Pt (Fm-3m, #225), (111) intrinsic stacking fault, 2% biaxial tensile strain in the plane; LDA on r²SCAN geometries (remark: not checked against measurements); planar fault energy 401 mJ/m²
AlN (F-43m, #216), (110) APB, laterally displaced from the ideal structure; r2SCAN (remark: not checked against measurements); planar fault energy 6444 mJ/m²
InP (F-43m, #216), coherent twin interface on the (111) plane, rotation twin, n = 2×10²⁰ cm⁻³; r2SCAN (remark: not checked against measurements); planar fault energy 10.5 mJ/m²
ZnO (P6_3mc, #186), I1 stacking fault on (0001), 3% out-of-plane tensile strain, with work against the resulting constant stress counted in the energy; HSE06 on r²SCAN geometries (remark: not checked against measurements); planar fault energy 31.9 mJ/m²
CuZn (Pm-3m, #221), (110) APB, displacement vector 1/2[1-11]; PBEsol on r²SCAN geometries (remark: the same calculation in r2SCAN missed its lab check); planar fault energy 95.8 mJ/m²
Pd (Fm-3m), coherent twin boundary on (111), under 3% compressive strain along the plane's normal, counting the work against that constant stress; RPBE on r²SCAN geometries (remark: not checked against measurements); planar fault energy 81.6 mJ/m²
Zr (P6_3/mmc, #194), I1 stacking fault on (0001), 3% out-of-plane tensile strain, with work against the resulting constant stress counted in the energy; RPBE on r²SCAN geometries (remark: not checked against measurements); planar fault energy 136 mJ/m²
AlSb (F-43m, #216), (112) APB, average over two crystallographically distinct boundaries; LDA on r²SCAN geometries (remark: not checked against measurements; the two boundaries charge each other, so it depends on their spacing); planar fault energy 555 mJ/m²
BAs (F-43m, #216), (111) intrinsic stacking fault; r²SCAN with an RPA correction; planar fault energy 61.6 mJ/m²
Hf (P63/mmc), coherent twin boundary on (10-11); r2SCAN (remark: not checked against measurements); planar fault energy 176 mJ/m²
SiC (F-43m, #216), coherent twin interface on the (111) plane, rotation twin, p = 2×10²⁰ cm⁻³; PBEsol on r²SCAN geometries (remark: not checked against measurements); planar fault energy -14.8 mJ/m²
InAs (F-43m, #216), (111) intrinsic stacking fault, hole concentration 2×10²⁰ cm⁻³; r2SCAN (remark: not checked against measurements); planar fault energy 29.4 mJ/m²
BN (F-43m, #216), coherent twin interface on the (111) plane, twinned by rotation, polarity preserved; LDA on r²SCAN geometries (remark: not checked against measurements); planar fault energy 83.6 mJ/m²
Ge (Fd-3m, #227), coherent twin interface on the (111) plane, electron concentration 10×10²⁰ cm⁻³; PBEsol on r²SCAN geometries (remark: not checked against measurements); planar fault energy 18.9 mJ/m²
Rh (Fm-3m), intrinsic stacking fault on (111); LDA on r²SCAN geometries; planar fault energy 235 mJ/m²
Si (Fd-3m), coherent twin boundary on (111), with 10×10²⁰ free holes per cm³; HSE06 on r²SCAN geometries (remark: not checked against measurements; the cell has little or no gap); planar fault energy 15.4 mJ/m²